Calculated properties

formula; system; method; remark; result
the aqueous cleavage of the Si-O bond of Si(OSiH3)(OH)2-OSiH3 (a cluster model of SiO2) by acid hydrolysis with H3O⁺; 4 further explicit waters, etchant at 1 mol/L, associative path; r2SCAN-D4/SMD//B3LYP-D4; "this method missed its lab check; in ωB97M-V/SMD it lies below a neighboring minimum, so is no barrier from that side; probably too high, as the hydronium must stay beside the bond"; "Gibbs energy of the first transition state relative to the separated reactants (Si-O forms, 25 °C) 67.5 kJ/mol; Gibbs energy of the second transition state relative to the separated reactants (H transfer, 25 °C) 69.1 kJ/mol; Gibbs energy of the third transition state relative to the separated reactants (Si-O breaks and 2 H transfers, 25 °C) 74.1 kJ/mol"
aqueous-phase scission of the germanium–oxygen bond in GeH2(SiH3)-OH (a molecular model for SiGe) by the F⁻ ion; explicit solvation by 3 further H2O, 1 mol dm⁻³ etchant, by an associative mechanism; r2SCAN-D4/SMD//B3LYP-D4; "this method missed its lab check; no saddle was found, so a constrained structure stands in for it"; "Gibbs energy of the first transition state relative to the separated reactants (Ge-F forms, 25 °C) 63.6 kJ/mol; Gibbs energy of the second transition state relative to the separated reactants (Ge-O breaks and H transfer, 25 °C) 81.2 kJ/mol"
aqueous-phase scission of the Si-N linkage of the cluster Si(NHSiH3)(NH2)2-NHSiH3 (model for Si3N4) by HO2⁻, keeping the anion's O-O bond unbroken; explicit solvation by 3 further H2O, 1 mol dm⁻³ etchant, by an associative mechanism; r2SCAN-D4/SMD//B3LYP-D4; "this method missed its lab check; in ωB97M-V/SMD it lies below a neighboring minimum, so is no barrier from that side"; Gibbs energy of the first transition state relative to the separated reactants (Si-O forms, 25 °C) 34.9 kJ/mol
Si-N cleavage reaction in silicon nitride wet etching by aqueous H2PO4⁻ (model cluster Si(NH2)F2-N(SiH3)2); explicit solvation by 3 further H2O, 1 mol dm⁻³ etchant, by an associative mechanism; r2SCAN-D4/SMD//B3LYP-D4; "this method missed its lab check; no saddle was found, so a constrained structure stands in for it"; Gibbs energy of the first transition state relative to the separated reactants (Si-O forms, 25 °C) 26.6 kJ/mol